{"compound": "TcAs4", "space_group": "Cc", "system": "(13-2) surface", "method": "r2SCAN", "remark": "may be polar", "E_surf [J m-2]": 0.88}
{"compound": "Cs2BaTe2", "space_group": "Ibam", "system": "(010) surface", "method": "r2SCAN+rVV10", "E_surf [J m-2]": 0.18}
{"compound": "B3AsP2", "space_group": "Imm2", "system": "(100) surface", "method": "r2SCAN+rVV10", "E_surf [J m-2]": 2.04}
{"compound": "CrCs10As14O4I2(10-1)", "space_group": "#1", "system": "no spin", "method": "r2SCAN+rVV10", "remark": "perhaps lowered by a distortion", "E_surf [J m-2]": 0.22}
{"compound": "aluminum phosphate(112)", "space_group": "#84", "method": "r2SCAN", "remark": "perhaps lowered by a distortion", "E_surf [J m-2]": 0.62}
{"compound": "Ti3NaN4(01-18)", "space_group": "#166", "method": "r2SCAN", "E_surf [J m-2]": 1.14}
{"compound": "Ir2FeMn3(112)", "space_group": "#74", "method": "r2SCAN", "E_surf [J m-2]": 2.40}
{"compound": "Bi3FeCa8ON2(001)", "space_group": "#123", "method": "r2SCAN+rVV10", "E_surf [J m-2]": 0.80}
{"compound": "Ni2Sc(331)", "space_group": "#227", "system": "no spin", "method": "r2SCAN", "E_surf [J m-2]": 2.08}
{"compound": "B2 nickel monoaluminide(110)", "system": "no spin", "method": "r2SCAN", "E_surf [J m-2]": 1.78}
{"compound": "Sc2VFe3", "space_group": "P63/mmc", "system": "(11-22) surface", "method": "r2SCAN", "E_surf [J m-2]": 1.98}
{"compound": "Ni9Ge(131)", "space_group": "#65", "method": "r2SCAN", "E_surf [J m-2]": 2.12}